* CsCl-type InLa (space group Pm-3m): PBEsol volume 29.5 Å³ per atom